optB88-vdW//rev-vdW-DF2 run on SiF(CH3)3* dissociation to Si(CH3)3* + F* at the (110) surface of molybdenum (remark: not checked against measurements) finished: energy of reaction with all species adsorbed separately = -0.40 eV
r2SCAN+rVV10//rev-vdW-DF2 run on surface reaction Ir(CH2CHCH2)3_ads → Ir(CH2CHCH2)2_ads + CH2CHCH2_ads at the Al/Ir-terminated (110) surface of IrAl (remark: this method puts whole depositions too far uphill; a bond is so stretched that an adsorbate may be little more than its pieces) finished: energy of reaction with all species adsorbed separately = -3.09 eV
ωB97M-V//r2SCAN+rVV10 run on H-terminated Si(100)-(2×1), one H per dimer atom, etch step (*Si)2(*SiH)GeH + F2(g) → (*Si)(*SiH)GeHF + *SiF (F2 breaking the Ge-Si back bond; Ge in place of the reacting Si atom), lateral cell area of 1.18 nm² (remark: not checked against measurements) finished: reaction energy relative to the separated reactants = -6.11 eV
optB88-vdW//r2SCAN+rVV10 run on hydroxylated m-ZrO2(-111) with 4.5 bridging OH/nm², reaction O-H* + HfCl4 → O-HfCl3* + HCl at a full inhibitor layer of ethanol (bound by EtOH + OH* → C2H5O* + H2O; 4.5 per nm²), less one molecule per cell,, lateral cell area: 1.33 nm² (remark: not checked against measurements) finished: reaction energy from the separated reactants to the separated products = -1.66 eV
optB88-vdW//rev-vdW-DF2 run on the reaction CH3C(CH2)N* → CH2C(CH2)N* + H* on Si-terminated TaSi2(10-12) (remark: not checked against measurements; the surface itself rearranges) finished: energy of reaction with all species adsorbed separately = 0.38 eV
rev-vdW-DF2 run on H loss from CH2NH2* to give CH2NH* and H* on the Si-terminated (10-11) facet of hexagonal-phase MoSi2 (remark: not checked against measurements; the surface itself rearranges) finished: energy of reaction with all species adsorbed separately = -0.44 eV
optB88-vdW//rev-vdW-DF2 run on reaction Ru(Me-amd)2(CO)* → Ru(Me-amd)2* + CO* on Ru/Si-terminated CsCl-type RuSi(110), Me-amd: N,N'-dimethylacetamidinate (remark: this method puts whole depositions too far uphill) finished: energy of reaction with all species adsorbed separately = -0.22 eV
r2SCAN+rVV10 run on amorphous SiO2 with 4.1 OH/nm², reaction [C7H18NO2Si]* + Ru(tmm)(CO)3 → [C7H18NO2Si]Ru(tmm)(CO)2* + CO (Ru(tmm)(CO)3 = tricarbonyl(trimethylenemethane)ruthenium) at a full inhibitor layer of (3-aminopropyl)triethoxysilane (bound by APTES + H* → SiC7H18NO2* + C2H6O; 1.4 per nm²), less one molecule per cell,, lateral cell area: 1.45 nm² (remark: not checked against measurements; one patch of a glass that a learned potential made; the slab has a lower form) finished: adsorbed-product state energy with respect to the isolated reactants = 0.47 eV, reaction energy from the separated reactants to the separated products = 0.72 eV